Computed values

Compound  Symmetry  Functional  Calculated band gap with SOC [eV]
SrCaPtZn  No. 38  DFT (r2SCAN)  0.00
Rh5Ir3  Pmm2  DFT (r2SCAN)  0.00